Computed values

monoclinic Sc2SrBaTe6 (Cm, monoclinic) was studied in DFT-r2SCAN, where its frequency of the lowest Γ-point optical mode (negative values denote imaginary frequencies) equals 39.95 cm^-1, its average electronic part of the relative permittivity equals 8.194 and its orientationally averaged refractive index in the long-wavelength limit equals 2.862.
Within DFT-HSE06, cubic InSn3O (Pm-3m, cubic) (under biaxial strain of +2% in the (001) plane) is found to have a frequency of the lowest Γ-point optical mode (negative values denote imaginary frequencies) of -228.8 cm^-1.
monoclinic VNbB8 (C2/m, monoclinic) (at 12 GPa) was studied in DFT-r2SCAN, where its frequency of the lowest Γ-point optical mode (negative values denote imaginary frequencies) equals 242.6 cm^-1.
Within DFT-HSE06, trigonal Co2SiGe2 (P-3m1, trigonal) is found to have a frequency of the lowest Γ-point optical mode (negative values denote imaginary frequencies) of 154.1 cm^-1.
Within DFT-r2SCAN, isokite (MgCaPO4F) is found to have a frequency of the lowest Γ-point optical mode (negative values denote imaginary frequencies) of 36.89 cm^-1, an average electronic part of the relative permittivity of 2.623 and an orientationally averaged refractive index in the long-wavelength limit of 1.619. When it is measured, the refractive index is 1.594 (isokite, at 589 nm, monoclinic).
rhombohedral Cu4SrSb2 (R-3m, rhombohedral) (constrained to the SrCu4As2 lattice) was studied in DFT-r2SCAN, where its frequency of the lowest Γ-point optical mode (negative values denote imaginary frequencies) equals 50.00 cm^-1.
tetragonal GaNb2 (I4/mmm, tetragonal) was studied in PBEsol+SOC, where its frequency of the lowest Γ-point optical mode (negative values denote imaginary frequencies) equals 183.1 cm^-1.
trigonal Zn3CdMg2Te6 (P3m1, trigonal) (under biaxial strain of +1.6% in the (0001) plane) was studied in DFT-r2SCAN, where its frequency of the lowest Γ-point optical mode (negative values denote imaginary frequencies) equals 22.38 cm^-1, its average electronic part of the relative permittivity equals 6.755 and its orientationally averaged refractive index in the long-wavelength limit equals 2.599.